hydroxylated anatase TiO2(001) at a terminal OH coverage of 4.7 nm⁻², surface O atom (bonded to Ti, and to Ti of the adsorbate; 0.1 Å below the adsorbate-free surface's top heavy atom) beside the adsorbed product of the step O-TiI3* + H2O → O-TiI2(OH)* + HI (earlier: TiI4 binds at O-H and loses I as HI), θ = 0.78 nm⁻² by r2SCAN+rVV10 (remark: the real surface's full reconstruction is left out; the product may have lower forms) → d(O–Ti) 1.82 Å, r(O_surf–Ti_ads) 1.76 Å